crystal & symmetry & functional & mean atomic volume [A^3/atom] \\
\hline
Hg2O & Pn-3m & PBEsol & 22.7 \\